Computed values

At the transition-state theory on optB88-vdW//r²SCAN+rVV10 level, MoO2Cl2 adsorbed on a full inhibitor layer of benzotriazole (bound by benzotriazole + OH* → C6H4N3* + H2O; 3.6 per nm²), less one molecule per cell, on non-crystalline Al$_{2}$O$_{3}$ with 7.2 surface OH groups per square nanometer (1.11 nm² periodic slab, gas held at 10 Pa) (remark: not checked against measurements; one patch of a glass that a learned potential made; the slab has a lower form; with estimated vibrations) shows a log10 θ$_{mol}$,eq (fractional, non-reactive) at 400 °C of -4.4.
At the transition-state theory on optB88-vdW//r²SCAN+rVV10 level, tricarbonyl(cycloheptatriene)molybdenum adsorbed on H-terminated Si(100)-(2×1), one H per surface dimer atom (1.18 nm² periodic slab, gas held at 10 Pa) (remark: not checked against measurements) shows a log10 θ$_{mol}$,eq (fractional, non-reactive) at 250 °C of -7.8.
According to transition-state theory on optB88-vdW//r²SCAN+rVV10, H2 adsorbed on a full inhibitor layer of hexamethyldisilazane (bound by SiMe3(NHSiMe3) + H* → SiC3H9* + SiC3H11N; 0.7 per nm²) on methylated amorphous SiO2 (a model of SiOCH), with 2.8 Si-CH3 and 1.4 OH per nm² (1.45 nm² cell, gas at 10 Pa) (remark: r2SCAN+rVV10 missed its lab check on layers' densities and losses; one patch of a glass that a learned potential made; the slab may have a lower form) has a log10 θ$_{mol}$,eq (fractional, non-reactive) at 250 °C of -7.4.
According to transition-state theory on optB88-vdW//r²SCAN+rVV10, tetrakis(dimethylamido)hafnium adsorbed on a full inhibitor layer of trichloro(propyl)silane (bound by Si(nPr)Cl3 + H* → SiC3H7Cl2* + HCl; 2.6 per nm²) on a-Si$_{3}$N$_{4}$ with 4.3 NH$_{2}$/nm² and 4.3 NH/nm² (1.16 nm² periodic slab, gas held at 10 Pa) (remark: not checked against measurements; one patch of a glass that a learned potential made; the slab has a lower form; with estimated vibrations) has a log10 θ$_{mol}$,eq (fractional, non-reactive) at 250 °C of -5.6.
According to transition-state theory on r²SCAN+rVV10, RuO4 adsorbed on a full inhibitor layer of 1,2,4-triazole (bound by triazole → C2H2N3* + ½ H2; 5.4 per nm²), less one molecule per cell, on bare Cu(111) (1.48 nm² cell, gas at 10 Pa) (remark: not checked against measurements; the inhibitors move aside, over an unknown barrier; with estimated vibrations) has a log10 θ$_{mol}$,eq (fractional, non-reactive) at 250 °C of 0.0.
According to transition-state theory on optB88-vdW//r²SCAN+rVV10, benzoic acid adsorbed on clean ruthenium (0001) surface (1.01 nm² periodic slab, gas held at 10 Pa) (remark: not checked against measurements) has a log10 θ$_{mol}$,eq (fractional, non-reactive) at 250 °C of 0.0.
At the transition-state theory on ωB97M-V//r²SCAN+rVV10 level, tetrakis(tert-butoxo)hafnium adsorbed on a full inhibitor layer of aniline (bound by aniline + OH* → C6H6N* + H2O; 4.2 per nm²), less one molecule per cell, on amorphous HfO2 with 6.7 OH per nm² (1.19 nm² cell, gas at 10 Pa) (remark: not checked against measurements; crowded by its periodic images; one patch of a glass that a learned potential made; with estimated vibrations) shows a log10 θ$_{mol}$,eq (fractional, non-reactive) at 250 °C of -4.4.
According to transition-state theory on optB88-vdW//r²SCAN+rVV10, tetrakis(ethylmethylamido)hafnium adsorbed on a full inhibitor layer of butanethiol (bound by BuSH → C4H9* + S* + ½ H2; 2.7 per nm²) on clean tungsten (110) surface (1.48 nm² periodic slab, gas held at 10 Pa) (remark: not checked against measurements; its electronic state is in doubt; with estimated vibrations) has a log10 θ$_{mol}$,eq (fractional, non-reactive) at 250 °C of -4.4.
At the transition-state theory on ωB97M-V//r²SCAN+rVV10 level, tricarbonyl(trimethylenemethane)ruthenium adsorbed on a full inhibitor layer of acetylacetone (enol) (bound by Hacac + OH* → C5H7O2* + H2O; 2.0 per nm²), less one molecule per cell, on amorphous TiO2 with 4.1 OH per nm² (1.46 nm² cell, gas at 10 Pa) (remark: not checked against measurements; one patch of a glass that a learned potential made; with estimated vibrations) shows a log10 θ$_{mol}$,eq (fractional, non-reactive) at 250 °C of -6.3.
According to transition-state theory on r²SCAN+rVV10, MoCl5 adsorbed on a full inhibitor layer of ethanol (bound by EtOH + OH* → C2H5O* + H2O; 3.4 per nm²) on a-MoO$_{3}$ surface (4.1 OH nm⁻²) representing the native oxide of molybdenum (1.46 nm² periodic slab, gas held at 10 Pa) (remark: not checked against measurements; one patch of a glass that a learned potential made; with estimated vibrations) has a log10 θ$_{mol}$,eq (fractional, non-reactive) at 400 °C of -2.2.
According to transition-state theory on r²SCAN+rVV10, Mo(CO)6 adsorbed on a full inhibitor layer of hexafluoroacetylacetone (enol) (bound by Hhfac → C5HO2F6* + ½ H2; 2.6 per nm²), less one molecule per cell, on bare Mo(110) (1.54 nm² cell, gas at 10 Pa) (remark: not checked against measurements; with estimated vibrations) has a log10 θ$_{mol}$,eq (fractional, non-reactive) at 250 °C of -4.7.
At the transition-state theory on r²SCAN+rVV10 level, tricarbonyl(trimethylenemethane)ruthenium adsorbed on a full inhibitor layer of 3-hexyne (bound by hexyne → C6H9* + ½ H2; 2.8 per nm²) on clean (100)-oriented TiN surface (1.78 nm² periodic slab, gas held at 10 Pa) (remark: not checked against measurements; its electronic state is in doubt; with estimated vibrations) shows a log10 θ$_{mol}$,eq (fractional, non-reactive) at 250 °C of -9.4.